DFT results

Q: What does r²SCAN with the gap of HSE06, with independent particles give for Ba₂MgTe₃ (No. 62)?
A: The imaginary part of the film's refractive index at 532 nm is 0.00 and the n (film, λ = 532 nm) is 2.65.

Q: What does r²SCAN with the gap of HSE06, with independent particles give for TiNbO₃N (No. 4)?
A: The imaginary part of the film's refractive index at 532 nm is 0.00 and the n (film, λ = 532 nm) is 2.90.

Q: What does r²SCAN with the gap of HSE06, with independent particles give for SrHg₃Ti₄O₁₂ (No. 204)?
A: The imaginary part of the film's refractive index at 532 nm is 0.00 and the n (film, λ = 532 nm) is 2.71.

Q: What does r²SCAN with the gap of HSE06, with independent particles give for SrYTiN3 (C2/c)?
A: The imaginary part of the film's refractive index at 532 nm is 0.00 and the n (film, λ = 532 nm) is 2.69.